HSE06 ΔSCF on r²SCAN+rVV10 geometries run on fluorinated monoclinic HfO2(-111), with 18.3 F per nm², Cl atom (bonded to Zr; one of 3 alike) of intact adsorbed ZrCl4, coverage 0.76 per nm² (remark: its lab check passed, but had no case like this; the surface is metastable, as it has a lower form; partly dissociated, with a bond stretched by over 18%) finished: E_B(Cl 2p3/2) (adsorbate-free surface E_vac = 0, calibrated to one experimental line) = 204.70 eV
r²SCAN+rVV10 run on clean Al(111), N atom (in NH2; bonded to 2 H, and to 2 Al of the surface) of the adsorbed product of the step NH3 → NH2* + H* (NH3 dissociates at a bond to H), coverage 0.91 per nm² (remark: the product may have lower forms) finished: r(N-H) = 1.02 angstrom, adsorbate–substrate bond distance d(N–Al) = 1.99 angstrom, height relative to the topmost heavy atom of the surface before adsorption = 1.5 angstrom
rev-vdW-DF2 run on PF3 on Ru/Si-terminated RuSi(110) (CsCl type) with 14.4 Si/nm² precoverage, 0.97 nm² cell (remark: this method missed its lab check on clean surfaces; an adsorbed state may be short-lived) finished: binding energy to the surface (negative if bound) = -0.24 eV
G0W0@ωB97X-D3(BJ)//ωB97X-D3(BJ) run on gaseous AlMe2(NEt2), name: (diethylamido)dimethylaluminium (remark: not checked against measurements) finished: ionisation energy of occupied level 8, counted from the highest, degenerate levels grouped = 13.8 eV, ionisation energy of occupied level 9, counted from the highest, degenerate levels grouped = 13.9 eV, ionisation energy of occupied level 10, counted from the highest, degenerate levels grouped = 14.5 eV, ionisation energy of occupied level 11, counted from the highest, degenerate levels grouped = 15.8 eV, ionisation energy of occupied level 12, counted from the highest, degenerate levels grouped = 16.5 eV, ionisation energy of occupied level 13, counted from the highest, degenerate levels grouped = 18.8 eV
ωB97M-V/SMD//B3LYP-D4 run on Al–N bond cleavage in AlCl2(H2O)-NH2 (a cluster model of AlN) by HF in aqueous solution, 3 further explicit waters, etchant at 1 mol/L, a path on which the metal first binds the new group (remark: this method missed its lab check; includes the metal's uptake of water; the metal may hold too few waters) finished: E_elec(RC) rel. to isolated reactants = -91.9 kJ/mol, electronic energy of the first saddle point (Al–F bond formation) measured from the separated reactants = -32.5 kJ/mol, ΔE_el of the intermediate vs. separated reactants (scissile bond intact, new non-aqua ligand on the metal) = -116.3 kJ/mol, ΔE(TS2, Al–N cleavage + H transfer) vs. separated reactants = -50.5 kJ/mol, electronic energy of the post-reactive complex measured from the reactants at infinite separation = -104.6 kJ/mol
r2SCAN meta-GGA run on amorphous In-Ga-O with In:Ga = 3:1, In atom (bonded to 5 O; to 6 O without the defect; 2.56 Å from the defect) at an O vacancy (charge +2; the missing O was bonded to 3 In and 1 Ga; nearest metals In at 1.9 Å, In at 2.2 Å, Ga at 2.4 Å, In at 2.6 Å and In at 3.3 Å) (remark: not checked against measurements; a learned potential made the glass; without the cell's charged background, about 0.2 eV higher per unit of positive charge; with the core hole its sign may differ) finished: In 1s XPS binding energy shift (initial-state approximation) referenced to the mean of all In sites in the defect-free film = 0.56 eV, ΔE_B(In 1s, initial state) with respect to the same site in the defect-free cell = 0.53 eV
HSE06 hybrid DFT run on zinc-blende GaP (space group F-43m), Hf on Ga's site, charge 0, spin 1/2, about D2 symmetry, nucleus: P with 3 Ga at 2.35 to 2.36 Å and 1 Hf at 2.49 Å, 2.49 Å from the atom with the most spin, mean of 4 alike (remark: the isotropic part lacks core polarization) finished: ³¹P Fermi contact hyperfine constant = -49.2 MHz, axial hyperfine parameter b of phosphorus-31 (with A∥ = a + 2b) = 1.84 MHz
r2SCAN meta-GGA run on ZrO2 (space group P42/nmc), Si on Zr's site (remark: this charge state isn't settled) finished: d_NN(Si–O) at q = -2 = 1.63 angstrom, off-center distance of the Si dopant, charge state -2 = 0.67 angstrom
transition-state theory on r²SCAN+rVV10 with PBEsol's prefactor run on Ag monomer at an A step (square microfacet) on Pt(111) (remark: this method missed its lab check on barriers; the slab's magnetism may be an artefact) finished: hopping rate per path for step descent at 25 °C = 4.7e+07 s⁻¹, hopping rate per path for step descent at 100 °C = 3.8e+08 s⁻¹, hopping rate per path for step descent at 250 °C = 4e+09 s⁻¹, hopping rate per path for step descent at 400 °C = 1.5e+10 s⁻¹
r2SCAN meta-GGA run on cerium dioxide (space group Fm-3m, #225), fluorite-type structure, in shear on (001) along [100], other stresses relaxed (remark: past the first instability in r2SCAN) finished: lowest phonon frequency at 28% shear strain (small-supercell wavevectors, translational modes excluded, negative if imaginary) = -1.65 THz, lowest phonon frequency at 31.5% shear strain (small-supercell wavevectors, translational modes excluded, negative if imaginary) = -3.01 THz, lowest phonon frequency at 35% shear strain (small-supercell wavevectors, translational modes excluded, negative if imaginary) = -3.88 THz, lowest phonon frequency at 38.5% shear strain (small-supercell wavevectors, translational modes excluded, negative if imaginary) = -4.49 THz
ωB97X-D3(BJ) run on the gas-phase protolysis Ru(Me-amd)2(CO)2 + H2O2 → Ru(Me-amd)(OOH)(CO)2 + HMe-amd, HMe-amd: N,N'-dimethylacetamidine, Me-amd: N,N'-dimethylacetamidinate finished: activation entropy ΔS‡ at 298 K and 1 bar for the singlet pathway from isolated reactants = -189.6 J/(mol K), ZPE(TS) − ΣZPE(isolated reactants) for the singlet path = 7.5 kJ/mol
HSE06 on r²SCAN geometries run on a-InGaZnO (In:Ga:Zn = 1:3:6), Ga atom (bonded to 5 O; 3.44 Å from the defect) at an O vacancy holding one H (charge -1; as H on metal; the missing O was bonded to 1 In, 1 Ga and 2 Zn; nearest metals Zn at 1.9 Å, Zn at 2.0 Å, Ga at 2.0 Å, In at 2.2 Å and Zn at 2.8 Å) (remark: such values missed their lab check; a learned potential made the glass; it may ionize in a larger cell; metals trap two of the electrons, and in HSE06 such forms are almost never as stable as charge +1) finished: ⁷¹Ga C_Q = -15.2 MHz
r2SCAN meta-GGA run on a-InGaZnO (In:Ga:Zn = 2:1:1), Ga atom (bonded to 4 O; 3.63 Å from the defect) at an O vacancy with one H 2.3 Å away (charge -1; as H on metal; the missing O was bonded to 1 In, 1 Ga and 1 Zn; the metals nearest to the vacant site are Ga at 1.6 Å, In at 1.8 Å, Zn at 2.6 Å, Zn at 2.9 Å and Ga at 3.4 Å) (remark: not checked against measurements; a learned potential made the glass; metals trap two of the electrons, and in HSE06 such forms are almost never as stable as charge +1; without the cell's charged background, about 0.2 eV higher per unit of positive charge; with the core hole its sign may differ) finished: Ga 1s XPS binding energy shift (initial-state approximation) referenced to the mean of all Ga sites in the defect-free film = -0.30 eV, ΔE_B(Ga 1s, initial state) with respect to the same site in the defect-free cell = -0.06 eV
rev-vdW-DF2 run on dissociation of SiBr2N(CH3)2* into SiBrN(CH3)2* and Br* on the Si-terminated HfSi(210) surface (lattice parameters b < c < a) (remark: not checked against measurements; a bond is so stretched that an adsorbate may be little more than its pieces) finished: ΔE of reaction with adsorbates at infinite separation = -0.81 eV
RPBE run on Fe_5 on TiN(111):O, with O in all sites of the next N layer, lowest form found, unreacted with the surface (remark: the same calculation in r2SCAN+rVV10 missed its lab check; a larger cell may hold a lower, longer shape; an idealized termination) finished: binding energy per atom relative to isolated adatoms (positive = bound) = 0.28 eV, E_(N−1) + E_1 − E_N (adsorbed clusters and isolated adatom) = 0.51 eV, formation energy per atom with respect to bulk metal = 1.69 eV, average binding energy per atom of the supported cluster, free-atom reference (positive = bound) = 2.58 eV
r²SCAN+rVV10 run on bilayer of GaSe-type GaInS2 (S-In-Ga-S from the bottom) on SnS2 midway between AbC AccA and AbC BaaB stacking, sites lettered from the bottom, anions in capitals, strained to a common lattice (remark: not checked against measurements) finished: energy relative to AbC AccA stacking = 17.50 meV per unit cell, spacing of the atomic planes bounding the van der Waals gap = 3.202 angstrom, Δφ (electrostatic potential in vacuum, above minus below) = 431.0 mV
ωB97X-D3(BJ) run on the gas-phase ligand exchange YCl3 + SiH3N(CH3)2 → Y(N(CH3)2)Cl2 + SiH3Cl finished: change in entropy from reactants to products at 298 K and 1 bar = -6.4 J/(mol K), ΔZPE of reaction = -2.4 kJ/mol
HSE06 hybrid DFT run on zircon (ZrSiO4), point defect Va_O, charge +1, spin 1/2, about Cs symmetry (remark: this charge is never the stable one) finished: net unpaired spin on all oxygen atoms combined = 0.34 electrons, net unpaired spin on all silicon atoms combined = 0.53 electrons, net unpaired spin on all zirconium atoms combined = 0.14 electrons
DD-RSH-CAM run on ordered Ga0.875Al0.125As (space group F-43m, #216), point defect Zn_i, an ordered alloy finished: d_NN(Zn–As) at q = +2 = 2.51 angstrom, d_NN(Zn–Ga) at q = +1 = 2.60 angstrom, d_NN(Zn–Al) at q = 0 = 2.57 angstrom
r²SCAN on r²SCAN+rVV10 geometries run on a-GeSe2, one N2 molecule, at one cell's lowest site, centred 3.5 Å from the nearest atom of the undisturbed glass, closest contact N to Se 3.53 Å (remark: not checked against measurements; a learned potential made the glass) finished: solution energy E_sol (gas-phase reference, negative = bound) = -0.03 eV
optB88-vdW//rev-vdW-DF2 run on the reaction Ni(tmeda)Cl2* + Si* → Ni(tmeda)Cl* + SiCl* on Ni/Si-terminated NiSi(111) precovered with 2.6 Si per nm², 1.54 nm² cell, tmeda: tetramethylethylenediamine (remark: the same calculation in rev-vdW-DF2 missed its lab check on clean surfaces' barriers; the clean surface's cell may differ in width; the clean surface's value is doubtful; further bonds break past the saddle; it binds differently on the clean surface) finished: ΔE_TS relative to the clean surface (gas-phase reference for both) = 0.12 eV
PBEsol at r²SCAN's lattice run on zinc-blende gallium arsenide, nearest-neighbor Be_Ga–Si_Ga pair, charge 0, Cs symmetry, local vibrational mode: the 2nd highest of 6 finished: harmonic vibrational frequency (64-site supercell, single k-point) = 488 cm^-1
HSE06 hybrid DFT run on nitrogen vacancy (V_N) close to the interface between amorphous Al2O3 and amorphous Si3N4, 5.2 Å into the amorphous Si3N4 from interface 2, at a site bonded to 3 Si (remark: one site in one model) finished: integrated spin density in charge state 0 = 1 μ_B, nearest Si–Si spacing across the vacancy for q = 0 = 2.63 angstrom, highest Hirshfeld atomic spin density, on Si, q = 0 = 0.32 μ_B
DD-r²SCAN run on anatase titanium dioxide (space group I41/amd, #141), point defect Fe_Ti, net spin 5 μB at charge -1 and 4 μB at charge -2 (remark: from an extrapolated curve; such barriers missed their lab check, and real ones can be far lower) finished: electron capture barrier E_b (classical, CCD, initial charge state q = -1) = 0.11 eV, electron capture barrier from Marcus theory (initial charge state -1) = 0.12 eV
r2SCAN meta-GGA run on regular Si-Si bond with added H and Cl near the interface of SiO2 on Si0.75Ge0.25(001) strained to Si, 1.6 Å into the Si0.75Ge0.25 from interface 1 (remark: one site in one model; not checked against measurements) finished: passivation reaction energy (negative = exothermic) with H2 and Cl2 molecules as reservoirs, E_F at mid-gap of Si0.75Ge0.25 = -0.36 eV, passivation reaction energy (negative if exothermic) from HCl (Fermi level at mid-gap of Si0.75Ge0.25) = 0.61 eV
HSE06 on r²SCAN geometries run on crystalline Si3Ge (P-4m2) with 7.5×10²⁰ cm⁻³ of Zn impurities at 2.08% Si-site occupancy, ordered alloy, periodic array of neutral dopants, site beside 2 Si and 2 Ge, at the undoped r2SCAN lattice, site symmetry mm2, no spin-orbit coupling (remark: this method missed its lab check; another form is close in energy, and other methods may prefer it) finished: optical hole mass with E_F shifted rigidly in the undoped host bands to give the same hole count = 0.375 m_e, ħω_p (unscreened, undoped host in the RBA, equal hole density) = 2.36 eV
r2SCAN meta-GGA run on B_i near the SiO2/Si3N4 interface, 1.1 Å into the amorphous Si3N4 from interface 2, bonded to 1 N + 2 O at charge +3, bonded to 1 N + 1 O + 1 Si at charge -1 (remark: one site in one model; includes a wider rearrangement of the stack; its rebonding leaves an atom further out short of a bond; the defect moves or rebonds away from this site; the same calculation in HSE06 missed its lab check) finished: effective correlation energy U_eff at charge state +2 = -1.05 eV, effective correlation energy U_eff at charge state +1 = 2.04 eV
r²SCAN ΔSCF on r²SCAN+rVV10 geometries run on bare RuAl(110), surface Ru atom (bonded to H, 6 Al and 4 Ru; level with the adsorbate-free surface's top heavy atom) beside intact adsorbed dicobalt hexacarbonyl tert-butylacetylene, coverage 1.00 per nm² (remark: its lab check passed, but had no case like this; partly dissociated, with a bond stretched by over 18%; at best metastable, as a reacted form is lower) finished: binding energy offset of the ruthenium 3d5/2 photoemission peak from the substrate's own peak = -0.08 eV, Ru 3d5/2 XPS shift due to initial-state effects, measured from the substrate's own peak = -0.06 eV, relaxation contribution to the Ru 3d5/2 chemical shift with respect to the substrate peak = -0.02 eV
HSE06 hybrid DFT run on monoclinic gallium(III) oxide, nearest-neighbor Be_Ga–Va_Ga pair, charge -1, spin 1/2, on the Ga site with 4 O at a mean 1.84 Å and the Ga site with 6 O at a mean 2.00 Å, about C1 symmetry, nucleus: Ga with 6 O at 1.89 to 2.20 Å, 2.2 Å from the atom with the most spin (remark: this charge is never the stable one; the ground state is unsure) finished: ⁶⁹Ga quadrupole coupling constant = 14.9 MHz, EFG asymmetry parameter η = 0.40, spin-up minus spin-down electron count in the atom's Voronoi cell = 0.000 electrons, PAW-sphere s spin population of the atom = -0.001 electrons, local p-channel spin population (PAW-sphere projection) = -0.001 electrons, integrated d spin density inside the atomic PAW sphere = 0.001 electrons
r2SCAN meta-GGA run on amorphous In-Zn-O with In:Zn = 1:2, Zn atom (bonded to 3 O; to 4 O without the defect; 2.07 Å from the defect) at an O vacancy (charge +2; the missing O was bonded to 3 Zn; nearest metals Zn at 2.1 Å, Zn at 2.2 Å, Zn at 2.8 Å, Zn at 2.8 Å and Zn at 3.2 Å) (remark: such values missed their lab check; a learned potential made the glass) finished: ⁶⁷Zn NQCC (C_Q) = 52.3 MHz, EFG asymmetry parameter η = 0.24
PBEsol on r²SCAN geometries run on niobium trialuminide (space group I4/mmm, #139), Bi dissolved, rich limits set by the pure elements or spontaneous vacancies, ignoring other compounds (remark: the same calculation in r2SCAN missed its lab check) finished: equilibrium activation energy for diffusion by the Al vacancy mechanism, relative to its most stable site (Nb-rich limit) = 1.94 eV, equilibrium E_a for Al-vacancy-assisted diffusion from the ground-state site, Al-rich = 2.50 eV
HSE06 hybrid DFT run on c-indium(III) oxide, nearest-neighbor Si_In–Si_In pair, in its lowest form at each charge (remark: not checked against measurements) finished: lowest principal value of the elastic dipole tensor for q = +2, E_F = E_VBM (positive = expansive) = -25.8 eV, elastic dipole tensor, middle principal component, q = +2, E_F at VBM, positive if the defect expands the lattice = -19.5 eV, highest elastic dipole principal value for the defect with charge +2, Fermi level at the top of the valence band (expansion positive) = -11.2 eV